DFT results

According to PBEsol, Nb₂Ta₂AsN₃ (Pmm2) (-0.8% isotropic strain within the (001) plane) has a density of states within about 0.2 eV of the Fermi level of 0.150 states/eV per atom, an energy relative to the unstrained cell of 2.926 meV/atom and a mean in-plane stress, positive in tension of -4.748 GPa.

According to LDA, Ti3Mn2Fe (P4/mmm) (-3% biaxial strain in the (001) plane) has a density of states within about 0.2 eV of the Fermi level of 0.856 states/eV per atom and a largest spin moment on one atom of 0.000 μB.

According to HISS, AlLa (Pm-3m) (on the lattice of MgLa) has a density of states within about 0.2 eV of the Fermi level of 0.334 states/eV per atom and a mean Fermi velocity of 5.897 10⁵ m/s.

According to PBEsol+D3(BJ), Pb₂Be₂P₃Sb (C2) (in the Be₂Sn₂P₃Sb lattice) has a density of states within about 0.2 eV of the Fermi level of 0.073 states/eV per atom.